compound & symmetry & theory & result \\
\hline
PbSe & P6$_{3}$/mmc, hexagonal & r²SCAN+rVV10 & electric field gradient V$_{zz}$ at Pb 3.04 ×10²¹ V/m²; EFG asymmetry (Pb) 0.00; electric field gradient V$_{zz}$ at Se -1.69 ×10²¹ V/m²; EFG asymmetry (Se) 0.00 \\
LaYbSn & I4/mmm, tetragonal & r2SCAN & electric field gradient V$_{zz}$ at La 4.61 ×10²¹ V/m²; EFG asymmetry (La) 0.00; unsigned quadrupole coupling constant (QCC) of La 23.0 MHz; highest La NQR frequency 4.92 MHz; electric field gradient V$_{zz}$ at Sn -1.12 ×10²¹ V/m²; EFG asymmetry (Sn) 0.00 \\
ZrTeSeS & P2$_{1}$/m, monoclinic & r²SCAN+rVV10 & electric field gradient V$_{zz}$ at Se 32.4 ×10²¹ V/m²; EFG asymmetry (Se) 0.02; electric field gradient V$_{zz}$ at S 1.57 ×10²¹ V/m²; EFG asymmetry (S) 0.99; unsigned quadrupole coupling constant (QCC) of S 2.63 MHz; highest S NQR frequency 1.52 MHz \\
AgMgCl$_{4}$ & P2$_{1}$/c, monoclinic & r²SCAN+rVV10 & electric field gradient V$_{zz}$ at Ag -10.4 ×10²¹ V/m²; EFG asymmetry (Ag) 0.25; electric field gradient V$_{zz}$ at Mg -0.83 ×10²¹ V/m²; EFG asymmetry (Mg) 0.39; unsigned quadrupole coupling constant (QCC) of Mg 3.99 MHz; highest Mg NQR frequency 1.16 MHz \\
Sr$_{2}$RhGa$_{7}$ & P$\bar{4}$m2, tetragonal & r2SCAN & electric field gradient V$_{zz}$ at Sr -2.00 ×10²¹ V/m²; EFG asymmetry (Sr) 0.05; unsigned quadrupole coupling constant (QCC) of Sr 14.8 MHz; highest Sr NQR frequency 2.46 MHz; electric field gradient V$_{zz}$ at Rh -2.93 ×10²¹ V/m²; EFG asymmetry (Rh) 0.00 \\
C$_{11}$H$_{17}$NO$_{6}$ & P2$_{1}$, monoclinic & r²SCAN+rVV10 & electric field gradient V$_{zz}$ at N -10.2 ×10²¹ V/m²; EFG asymmetry (N) 0.11; unsigned quadrupole coupling constant (QCC) of N 5.03 MHz; highest N NQR frequency 3.91 MHz \\
Ba8Ni2Au & C2/m & r2SCAN & electric field gradient V$_{zz}$ at Ni -4.05 ×10²¹ V/m²; EFG asymmetry (Ni) 0.13; unsigned quadrupole coupling constant (QCC) of Ni 15.9 MHz; highest Ni NQR frequency 7.95 MHz \\
C22H17As & P21 & r²SCAN+rVV10 & electric field gradient V$_{zz}$ at As -24.4 ×10²¹ V/m²; EFG asymmetry (As) 0.08; unsigned quadrupole coupling constant (QCC) of As 184 MHz; highest As NQR frequency 91.9 MHz \\
C$_{4}$H$_{12}$Cl$_{4}$N$_{2}$Pt & Cmce, orthorhombic & r²SCAN+rVV10 & electric field gradient V$_{zz}$ at Cl 19.7 ×10²¹ V/m²; EFG asymmetry (Cl) 0.11; unsigned quadrupole coupling constant (QCC) of Cl 38.9 MHz; highest Cl NQR frequency 19.5 MHz \\
KY(SO$_{4}$)$_{2}$ & R$\bar{3}$, rhombohedral & r2SCAN & electric field gradient V$_{zz}$ at S -3.24 ×10²¹ V/m²; EFG asymmetry (S) 0.00; unsigned quadrupole coupling constant (QCC) of S 5.43 MHz; highest S NQR frequency 2.72 MHz \\
Ga(SH)S & Pna21 & r2SCAN & electric field gradient V$_{zz}$ at Ga -6.58 ×10²¹ V/m²; EFG asymmetry (Ga) 0.72; unsigned quadrupole coupling constant (QCC) of Ga 27.2 MHz; highest Ga NQR frequency 14.7 MHz; electric field gradient V$_{zz}$ at H 1.90 ×10²¹ V/m²; EFG asymmetry (H) 0.04 \\
KFeHBP$_{2}$O$_{9}$ & P$\bar{1}$, triclinic & r²SCAN+U & electric field gradient V$_{zz}$ at H 4.22 ×10²¹ V/m²; EFG asymmetry (H) 0.11; unsigned quadrupole coupling constant (QCC) of H 0.292 MHz; highest H NQR frequency 0.227 MHz; electric field gradient V$_{zz}$ at B 0.31 ×10²¹ V/m²; EFG asymmetry (B) 0.49 \\